Calculated properties

Crystal  Symmetry  Method  Lowest Γ-point optical vibrational wavenumber [cm^-1]  top of the phonon spectrum at Γ with the LO–TO correction applied [cm^-1]
Rb2GeF6  P-3m1  r²SCAN+rVV10  79  640